First-principles data

Al interstitial in a-InGaZnO$_4$, +3 charge state, average over supercells by DD-PBE0 on r2SCAN geometries (remark: not checked against measurements; a learned potential made the glass; a lower path may be missing) -> migration energy barrier to a distance of 10 Å, referenced to the lowest site 3.37 eV
extra Al atom in fluorosilicate glass (SiOF) with 7% F, +1 charge state, average over supercells by r2SCAN (remark: not checked against measurements; the glass is a bond-switching model) -> migration energy barrier to a distance of 10 Å, referenced to the lowest site 2.53 eV
added Na atom in a-SiBCN (8% H), +1 charge state, average over supercells by DD-PBE0 on r2SCAN geometries (remark: not checked against measurements; the glass is a bond-switching model; the guest binds to a flaw of the glass in some cells) -> migration energy barrier to a distance of 10 Å, referenced to the lowest site 1.02 eV
Al interstitial in a-La$_2$Si$_2$O$_7$, +1 charge state, average over supercells by HSE06 on r2SCAN geometries (remark: not checked against measurements; a learned potential made the glass; a saddle is unconfirmed; a lower path may be missing) -> migration energy barrier to a distance of 10 Å, referenced to the lowest site 3.75 eV
Mn interstitial in a-SiO$_2$, 0 charge state, average over supercells by PBEsol on r2SCAN geometries (remark: not checked against measurements; a learned potential made the glass) -> migration energy barrier to a distance of 10 Å, referenced to the lowest site 1.84 eV
interstitial Cu in amorphous BN with sp²-hybridized bonding, +1 charge state, average over supercells by HSE06 on r2SCAN geometries (remark: not checked against measurements; the glass is a bond-switching model; the guest binds to a flaw of the glass in some cells; may be too low, as a lower state was found) -> migration energy barrier to a distance of 10 Å, referenced to the lowest site 1.94 eV
isolated Mg atom dissolved in a-SiO$_2$ (OH:Si = 1:6), +2 charge state, average over supercells by r2SCAN (remark: not checked against measurements; the glass is a bond-switching model; a lower path may be missing) -> migration energy barrier to a distance of 10 Å, referenced to the lowest site 1.84 eV
one excess Na atom in amorphous Si-rich silicon nitride (SiN) hydrogenated to 13 at.% H, +1 charge state, average over supercells by r2SCAN+rVV10 on r2SCAN geometries (remark: not checked against measurements; the glass is a bond-switching model; a lower path may be missing) -> migration energy barrier to a distance of 10 Å, referenced to the lowest site 2.31 eV
Cu interstitial in a-SiO$_2$, +1 charge state, average over supercells by DD-PBE0 on r2SCAN geometries (remark: the same calculation in r2SCAN missed its lab check; a learned potential made the glass) -> migration energy barrier to a distance of 10 Å, referenced to the lowest site 0.56 eV
added Cu atom in a-SiCN:H (H content 39 at.%), +1 charge state, average over supercells by DD-PBE0 on r2SCAN geometries (remark: not checked against measurements; the glass is a bond-switching model) -> migration energy barrier to a distance of 10 Å, referenced to the lowest site 1.35 eV
Al interstitial in a-GeO$_2$, +1 charge state, average over supercells by r2SCAN (remark: not checked against measurements; a learned potential made the glass; a lower path may be missing) -> migration energy barrier to a distance of 10 Å, referenced to the lowest site 3.74 eV
interstitial Li in a-C:H (36 at.% H), +1 charge state, average over supercells by r2SCAN+rVV10 on r2SCAN geometries (remark: not checked against measurements; the glass is a bond-switching model) -> migration energy barrier to a distance of 10 Å, referenced to the lowest site 1.03 eV
interstitial In in amorphous BN with sp²-hybridized bonding, +1 charge state, average over supercells by r2SCAN+rVV10 on r2SCAN geometries (remark: not checked against measurements; the glass is a bond-switching model) -> migration energy barrier to a distance of 10 Å, referenced to the lowest site 3.83 eV
Rb interstitial in a-SiO$_2$, +1 charge state, average over supercells by DD-PBE0 on r2SCAN geometries (remark: the same calculation in r2SCAN missed its lab check; a learned potential made the glass) -> migration energy barrier to a distance of 10 Å, referenced to the lowest site 0.98 eV
excess Ca atom in a SiC:H dielectric with 42% H, 0 charge state, average over supercells by r2SCAN (remark: not checked against measurements; the glass is a bond-switching model; a lower path may be missing) -> migration energy barrier to a distance of 10 Å, referenced to the lowest site 2.69 eV
Ru_i in a-SiN:H ([H] = 20 at.%), 0 charge state, average over supercells by r2SCAN (remark: not checked against measurements; the glass is a bond-switching model; a lower path may be missing; an electronic state is unsure) -> migration energy barrier to a distance of 10 Å, referenced to the lowest site 3.18 eV